First-principles data

[hybrid DFT (HSE06)] MgHgO2 (R-3m), +2.4% uniaxial strain along [0001]: theoretical direct gap Eg,dir = 3.530 eV